{"compound": "GeIBr2", "space_group": "C2/m", "system": "at 4 GPa", "method": "HSE06+D3", "theoretical bandgap [eV]": 2.91}
{"compound": "Hf3Te", "space_group": "Pm-3m", "method": "PBEsol", "theoretical bandgap [eV]": 0.00}